PET-MAD-S 1.6 (machine-learned potential) predicts that NaSrP in P6̄2m (-1% biaxial strain in the (0001) plane) has an energy difference ΔE with respect to the unstrained lattice of 1.340 meV/atom and a ⟨σ∥⟩ (tension positive) of -0.861 GPa.

PBE gives LaBiAl₂O₆ in I4̄2m (-1.5% biaxial strain in the (001) plane) an energy difference ΔE with respect to the unstrained lattice of 5.055 meV/atom and a ⟨σ∥⟩ (tension positive) of -4.760 GPa.

MACE-MPA-0 (machine-learned potential) gives t-hafnium oxide (-3% biaxial strain in the (110) plane) an energy difference ΔE with respect to the unstrained lattice of 28.43 meV/atom and a ⟨σ∥⟩ (tension positive) of -14.68 GPa.

PBEsol gives HfTiGe₂Si₂ in F222 (-2% uniaxial strain along [100]) (remark: doubtful) an energy difference ΔE with respect to the unstrained lattice of 5.065 meV/atom.

PBEsol predicts that In2PAs in I-42d (+1% uniaxial strain along [001]) has an energy difference ΔE with respect to the unstrained lattice of 0.440 meV/atom and an axial stress under uniaxial loading (tensile positive) of 0.531 GPa.

SevenNet-0 (machine-learned potential) predicts that MnFeTi₄O₈ in F4̄3m (-1% biaxial strain in the (001) plane) has an energy difference ΔE with respect to the unstrained lattice of 0.726 meV/atom and a ⟨σ∥⟩ (tension positive) of -1.050 GPa.

PET-MAD-S 1.6 (machine-learned potential) predicts that PtPdTe₂Se₂ in P3m1 (+3% uniaxial strain along [11-20], other dimensions held) has an energy difference ΔE with respect to the unstrained lattice of 7.845 meV/atom and an axial stress under uniaxial loading (tensile positive) of 3.554 GPa.

r²SCAN predicts that Ti₂PtPdSi₂ in Pmn2₁ (+2% biaxial strain in the (100) plane) has an energy difference ΔE with respect to the unstrained lattice of 10.15 meV/atom and a ⟨σ∥⟩ (tension positive) of 5.519 GPa.

PBE gives WGeSi in Amm2 (+2% uniaxial strain along [010], other dimensions held) an energy difference ΔE with respect to the unstrained lattice of 6.968 meV/atom and an axial stress under uniaxial loading (tensile positive) of 7.648 GPa.

PET-OMat-S (machine-learned potential) gives Y₂Sc₃AlN₆ in P3m1 (+0.5% biaxial strain in the (0001) plane) an energy difference ΔE with respect to the unstrained lattice of 0.801 meV/atom and a ⟨σ∥⟩ (tension positive) of 2.100 GPa.

PBE predicts that ZnFe₂HfO₆ in R3 (+1.5% shear strain between [0001] and [11-20]) has an energy difference ΔE with respect to the unstrained lattice of 0.333 meV/atom and a τ_shear of 0.613 GPa.

PBEsol predicts that an ultrathin sheet of MoSe₂ (molybdenum diselenide) (+2.4% uniaxial strain in its plane, at right angles to a shortest lattice vector, other dimensions held) has an energy difference ΔE with respect to the unstrained lattice of 5.867 meV/atom and a 2D uniaxial stress σ (positive in tension) of 2.633 N/m.